compound  space group  system  functional  remark  result
tetragonal AuAgIn4  P4/mmm  -  r2SCAN+SOC  -  volume per atom 24 Å³ per atom
cubic Ta3Ir  Pm-3n  on the lattice of Mo3Ir  BEEF-vdW  without LO-TO splitting  ω_max(Γ) 301 cm-1
BiSbO3  Pna21  -  GGA-PBEsol  -  bulk modulus K 27 GPa
rhombohedral Ca2PdPt3  R-3m  -  GGA-PBEsol  -  E_f -0.9 eV per atom
alpha-SnS  Pnma  -  HISS  without LO-TO splitting  ω_max(Γ) 311 cm-1
YPd5Ga  P4/mmm  on the lattice of YPd5Si  GGA-PBEsol  -  theoretical band-gap energy 0.0 eV
hexagonal LiBa2AgAs2  P-6m2  -  GGA-PBEsol  -  mh* (harmonic average over directions) 0.096 m_0; VRH shear modulus G 31.43 GPa; Young's modulus (Voigt–Reuss–Hill average) 76.87 GPa; elastic stiffness coefficient c11 101.1 GPa; elastic stiffness coefficient c12 27.31 GPa
WC-type MoC  -  -1% biaxial strain in the (0001) plane  r²SCAN  -  volume per atom 10 Å³ per atom
monoclinic Cu2CdTiS2Se2  C2  -  PET-OMAD-S (machine-learned potential)  -  volume per atom 21 Å³ per atom
monoclinic Ta2VCo2Ru  C2/m  -  PBEsol+SOC  -  DOS within ~0.2 eV of EF 1.072 states/eV per atom
rhombohedral HfNbC2  R3m  -  HSE06  -  bulk modulus K 269 GPa
trigonal Ta4WC2N3  P3m1  -  GGA-PBEsol  -  resistivity ρ at 300 K 23 μΩ cm